DFT results

* SiCO$_4$ (#4): DFT-PBEsol computed energy gap 6.25 eV
* Ta$_2$Nb$_3$MoC$_6$ (#156), -1% (11-20) biaxial strain: DFT-PBEsol V/N 10.7 Å³/atom
* Ba$_3$In$_2$O$_6$ (#139), -2.4% [001] uniaxial strain: DFT-PBEsol average transverse strain 0.616 %
* Ruddlesden-Popper Sr$_3$Mo$_2$O$_7$, -1% (001) biaxial strain: RPBE computed energy gap 0.00 eV
* Au$_2$Ag$_7$Sn$_3$ (#38): PET-OMAD-S (machine-learned potential) bulk elastic modulus 93 GPa
* InGa$_2$Al$_3$As$_6$ (#157): r²SCAN+D3(BJ) Debye temperature from elastic constants 347.8 K
* ordered Mg$_{0.5}$Cd$_{0.5}$In$_2$Se$_4$ (#216): PET-OMAD-S (machine-learned potential) (remark: without LO-TO splitting) top zone-centre optical mode 236 1/cm
* YMnAu$_2$Sn (#136): DFT-PBE formation enthalpy -0.35 eV/atom
* PbCd$_2$S$_2$Se (#156): DFT-PBEsol directionally averaged hole effective mass (harmonic mean) 0.598 m_0
* NaAuSe (P4/nmm), on the lattice of NaAgSe: PW91 computed energy gap 0.00 eV
* α-cristobalite GeO2 (P41212), +2.4% biaxial strain in the (001) plane: DFT-PBEsol strain energy per atom 1.485 meV atom⁻¹, average in-plane stress (tensile positive) 0.910 GPa
* PbSc$_2$B$_2$O$_7$ (#155), -1% [0001] uniaxial strain: DFT-r2SCAN average transverse strain 0.354 %
* FeCoB (#46), -3% (001) biaxial strain: DFT-PBE (remark: doubtful) strain energy per atom 24.07 meV atom⁻¹
* ordered Nb$_{0.75}$Ta$_{0.25}$C (#166): PET-OMat-S (machine-learned potential) Hill-averaged shear modulus G$_H$ 160.4 GPa, aggregate Young's modulus Y (VRH) 406.8 GPa, second-order elastic constant C$_{11}$ 495.7 GPa, second-order elastic constant C$_{12}$ 173.8 GPa, second-order elastic constant C$_{13}$ 208.2 GPa, second-order elastic constant C$_{33}$ 460.8 GPa
* Cs$_2$KGaF$_6$ (#225): PET-OMAD-S (machine-learned potential) Hill-averaged shear modulus G$_H$ 18.47 GPa, aggregate Young's modulus Y (VRH) 47.55 GPa, second-order elastic constant C$_{11}$ 70.98 GPa, second-order elastic constant C$_{12}$ 20.35 GPa, second-order elastic constant C$_{44}$ 14.93 GPa, VRH Poisson's ratio 0.287
* α-CsCl (Pm-3m): DFT-PBE bulk elastic modulus 21 GPa [observed: bulk modulus = 18.2 GPa (isothermal, zero pressure)]